Q: What does r2SCAN give for YPd4P2 [P42/mnm]?
A: The formation energy is -0.87 eV/atom.